Computed values

tetragonal Fe4 In1 Rh5 (No. 123) by r2SCAN meta-GGA -> number of electrons in occupied 5p states per In atom 2.2, indium 5p band centre (filled states only, Fermi level at zero) -4.07 eV
BaAg2As2 (I4/mmm) by r2SCAN meta-GGA -> number of electrons in occupied 4p states per As atom 4.2, arsenic 4p band centre (filled states only, Fermi level at zero) -3.33 eV
CeGeI6 (C2/m) by r2SCAN+rVV10 -> number of electrons in occupied 5d states per Ce atom 2.1, number of electrons in occupied 4f states per Ce atom 1.1, band center ε_4f − E<sub>VBM</sub> of occupied Ce states -0.87 eV, number of electrons in occupied 4s states per Ge atom 1.9, band center ε_4s − E<sub>VBM</sub> of occupied Ge states -6.45 eV, number of electrons in occupied 4p states per Ge atom 1.9
tetragonal Ga3 Zn5 (No. 119) by r2SCAN meta-GGA -> number of electrons in occupied 3d states per Zn atom 10, zinc 3d band centre (filled states only, Fermi level at zero) -7.90 eV, number of electrons in occupied 4s states per Ga atom 1.5, gallium 4s band centre (filled states only, Fermi level at zero) -6.30 eV, number of electrons in occupied 4p states per Ga atom 2.8, gallium 4p band centre (filled states only, Fermi level at zero) -4.27 eV
tetragonal Mg1 Pd2 Sb1 (No. 123) by r2SCAN meta-GGA -> number of electrons in occupied 4d states per Pd atom 9.5, palladium 4d band centre (filled states only, Fermi level at zero) -3.30 eV, number of electrons in occupied 5s states per Sb atom 1.7, antimony 5s band centre (filled states only, Fermi level at zero) -9.99 eV, number of electrons in occupied 5p states per Sb atom 3.7, antimony 5p band centre (filled states only, Fermi level at zero) -4.20 eV
monoclinic Ag3 Fe1 Pd6 (No. 11) by r2SCAN meta-GGA -> number of electrons in occupied 3d states per Fe atom 6.3, iron 3d band centre (filled states only, Fermi level at zero) -4.11 eV, number of electrons in occupied 4d states per Pd atom 9.4, palladium 4d band centre (filled states only, Fermi level at zero) -2.48 eV, number of electrons in occupied 4d states per Ag atom 9.8, silver 4d band centre (filled states only, Fermi level at zero) -4.37 eV
Rb2AgPbF6 (Fm-3m) by r2SCAN meta-GGA -> number of electrons in occupied 6p states per Pb atom 0.7, lead 6p band centre (filled states only, Fermi level at zero) -5.22 eV, number of electrons in occupied 2p states per F atom 5.7, fluorine 2p band centre (filled states only, Fermi level at zero) -4.18 eV
trigonal As2 Eu1 Mn2 (No. 164) by r2SCAN meta-GGA -> number of electrons in occupied 5d states per Eu atom 1.6, number of electrons in occupied 4f states per Eu atom 6.9, europium 4f band centre (filled states only, Fermi level at zero) -0.34 eV, number of electrons in occupied 3d states per Mn atom 5.5, manganese 3d band centre (filled states only, Fermi level at zero) -3.78 eV, number of electrons in occupied 4s states per As atom 1.6
orthorhombic In1 Pd6 Sc5 (No. 71) by r2SCAN meta-GGA -> number of electrons in occupied 5p states per In atom 2.5, indium 5p band centre (filled states only, Fermi level at zero) -2.93 eV
FePd2Pt6 (P42/mnm) by r2SCAN meta-GGA -> number of electrons in occupied 3d states per Fe atom 6.3, iron 3d band centre (filled states only, Fermi level at zero) -4.13 eV, number of electrons in occupied 4d states per Pd atom 9.2, palladium 4d band centre (filled states only, Fermi level at zero) -3.10 eV, number of electrons in occupied 5d states per Pt atom 9.0, platinum 5d band centre (filled states only, Fermi level at zero) -3.35 eV
tetragonal As2 Cu1 Pd1 Sr1 (No. 129) by r2SCAN meta-GGA -> number of electrons in occupied 4p states per As atom 4.0, arsenic 4p band centre (filled states only, Fermi level at zero) -3.51 eV
triclinic C<sub>11</sub>H<sub>12</sub>CuMoN<sub>2</sub>O<sub>9</sub>P<sub>2</sub> (No. 2) by r2SCAN+rVV10 -> number of electrons in occupied 2p states per N atom 3.6, band center ε_2p − E<sub>VBM</sub> of occupied N states -5.12 eV, number of electrons in occupied 1s states per H atom 0.6, band center ε_1s − E<sub>VBM</sub> of occupied H states -6.12 eV, number of electrons in occupied 3d states per Cu atom 9.2, band center ε_3d − E<sub>VBM</sub> of occupied Cu states -2.04 eV
NiTiSnSe3 (P21/m) by r2SCAN+rVV10 -> number of electrons in occupied 5p states per Sn atom 1.9, number of electrons in occupied 4p states per Se atom 4.5, selenium 4p band centre (filled states only, Fermi level at zero) -3.88 eV
CaMgSi (Pnma) by r2SCAN meta-GGA -> number of electrons in occupied 3p states per Si atom 4.5, band center ε_3p − E<sub>VBM</sub> of occupied Si states -2.06 eV
monoclinic B5 Cd1 La1 O10 (No. 14) by r2SCAN meta-GGA -> number of electrons in occupied 2p states per B atom 1.1, band center ε_2p − E<sub>VBM</sub> of occupied B states -5.19 eV, number of electrons in occupied 2p states per O atom 4.9, band center ε_2p − E<sub>VBM</sub> of occupied O states -2.99 eV
orthorhombic Ba2 Ge1 Zn5 (No. 63) by r2SCAN meta-GGA -> number of electrons in occupied 4p states per Ge atom 4.1, germanium 4p band centre (filled states only, Fermi level at zero) -1.65 eV